Calculated properties

Task: estimate the rVV10 result for rhombohedral AcMgSiBr (No. 166).
Answer: hole effective mass m_h* harmonically averaged over directions 0.598 m_0, Voigt–Reuss–Hill shear modulus 20.61 GPa, Hill-averaged Young's modulus 51.00 GPa, elastic constant C11 79.07 GPa and elastic constant C12 21.01 GPa

Q: What does DFT-r2SCAN give for hexagonal TlLaSe2 (No. 194)?
A: The hole effective mass m_h* harmonically averaged over directions is 0.381 m_0.

Q: What does MS0 give for Na2LiOCl (P4/mmm) (remark: doubtful)?
A: The hole effective mass m_h* harmonically averaged over directions is 2.949 m_0.

Q: What does DFT-r2SCAN give for rhombohedral AlIn2Sc2N5 (No. 166)?
A: The hole effective mass m_h* harmonically averaged over directions is 0.648 m_0.

Task: estimate the TM result for Cs2NaAlBr6 (Fm-3m) (remark: doubtful).
Answer: hole effective mass m_h* harmonically averaged over directions 1.198 m_0

Q: What does DFT-r2SCAN give for tetragonal HgBeGeSe4 (No. 82)?
A: The hole effective mass m_h* harmonically averaged over directions is 0.281 m_0.

Q: What does optB88-vdW give for rhombohedral ScSb3SeTe5 (No. 160) (remark: doubtful: the gap is so narrow that the bands may be inverted)?
A: The hole effective mass m_h* harmonically averaged over directions is 0.233 m_0.

Task: estimate the DFT-r2SCAN result for orthorhombic Rb5ClI4 (No. 71).
Answer: hole effective mass m_h* harmonically averaged over directions 1.472 m_0

Task: estimate the DFT-HSE06 result for monoclinic Nb2Ag4TlKS8 (No. 6) (remark: doubtful).
Answer: hole effective mass m_h* harmonically averaged over directions 1.461 m_0

Q: What does DFT-r2SCAN give for tetragonal AlGa2In2As5 (No. 119)?
A: The hole effective mass m_h* harmonically averaged over directions is 0.118 m_0.

Q: What does DFT-PBEsol give for rhombohedral LiRb2Cs3Sb2 (No. 166)?
A: The hole effective mass m_h* harmonically averaged over directions is 1.218 m_0, the Voigt–Reuss–Hill shear modulus is 5.83 GPa, the Hill-averaged Young's modulus is 15.06 GPa, the elastic constant C11 is 25.46 GPa and the elastic constant C12 is 9.44 GPa.

Q: What does DFT-r2SCAN give for NiSnO3 (R3c) (remark: not the ground state; doubtful)?
A: The hole effective mass m_h* harmonically averaged over directions is 1.835 m_0.